Computed values

We ran WC on TiZr2 (space group I4/mmm) (on the lattice of HfZr2) and found that its DOS within ~0.2 eV of EF is 1.923 states/eV per atom and its Fermi-surface average of vF is 2.412 10⁵ m/s.

We ran HISS+SOC on the tantalum vanadium nitride Ta2VN3 (space group P-62c) (using the Ta2NbN3 cell parameters) and found that its calculated E_gap is 0.0 eV.

When the niobium molybdenum silicide NbMo2Si6 (space group C222) ((001) biaxial strain, ε∥ = +2%, ε⊥ = 0) is calculated with r2SCAN, the frequency of the lowest Γ-point optical mode (negative values denote imaginary frequencies) is 178.8 cm^-1.

We ran HSE06 on the La-Sc-Ga compound LaScGa2 (space group P4/mmm) and found that its cell volume per atom is 23 A^3/atom.

We ran MACE-MPA-0 (machine-learned potential) on BaNiBiO6 (space group P312) and found that its cell volume per atom is 16 A^3/atom.

When BaCo2F6 (space group P-31m) is calculated with HSE06, the lattice constant a is 5.448 Å, the cell length c is 5.543 Å, the mass density is 4.302 g/cm³, the mean NN distance is 2.115 Å, the shortest Co–X distance (X in the first shell) is 2.053 Å and the longest Co bond length in the first coordination shell is 2.053 Å.

When the W-Pt-Ag compound WPtAg (space group P4/nmm) is calculated with r2SCAN+D3(BJ)-ATM+SOC, the enthalpy of formation is -0.1 eV per atom.

We ran MACE-MPA-0 (machine-learned potential) on the W-Zn-Al compound WZnAl2 (space group I4/mmm) and found that its elastic stiffness constant C44 is 111.1 GPa, its ν (Hill average) is 0.325, its longitudinal acoustic velocity (polycrystalline average) is 5.094 km s⁻¹, its vt (polycrystal) is 2.595 km s⁻¹ and its Debye temperature from elastic constants is 356.6 K.

We ran PET-OMat-S (machine-learned potential) on the titanium nitride Ti6N (space group P-31m) and found that its elastic stiffness constant C44 is 68.23 GPa, its ν (Hill average) is 0.276, its longitudinal acoustic velocity (polycrystalline average) is 6.775 km s⁻¹, its vt (polycrystal) is 3.771 km s⁻¹ and its Debye temperature from elastic constants is 501.8 K.

When W2Ti2GeSi7 (space group P4mm) is calculated with r2SCAN, the resistivity ρ at 300 K is 19 micro-ohm cm.

When La3As2P (space group P-3m1) is calculated with r2SCAN, the cell volume per atom is 29 A^3/atom.

When smithsonite (ZnCO3) ((11-20) biaxial strain, ε∥ = -3%, ε⊥ = 0) is calculated with HSE06, the calculated lowest direct band-gap energy E_dir is 6.872 eV.

We ran r2SCAN on the Sr-Pt-Co compound Sr2PtCo3 (space group R-3m) and found that its enthalpy of formation is 0.0 eV per atom.

When WSn3S6Te2 (space group P3m1) is calculated with r2SCAN+rVV10, the frequency of the lowest Γ-point optical mode (negative values denote imaginary frequencies) is -93.47 cm^-1.

When the barium tin oxide BaSnO3 (space group R-3c) is calculated with HSE06 (remark: doubtful), the calculated E_gap is 2.6 eV. As measured, BaSnO3 (cubic perovskite, Pm-3m) has a band gap of 2.99 eV (single crystal, 297 K, indirect, optical transmission).

We ran r2SCAN on BeHgS2 (space group P-4m2) (-0.75% uniaxial strain along [001]) and found that its ΔE vs. the undeformed cell is 0.241 meV/atom and its σ (uniaxial, tension positive) is -0.509 GPa.